At the the study of doping limits (r2SCAN+rVV10, against HSE06's band edges) level, InGaTe2 (#160) shows a p-type doping limit above the valence-band top of -0.87 eV and a n-type doping limit below the conduction-band bottom of -0.26 eV. At the the study of doping limits (r2SCAN, against HSE06's band edges) level, NaScTe2 (#166) shows a p-type doping limit above the valence-band top of -0.43 eV and a n-type doping limit below the conduction-band bottom of -0.44 eV.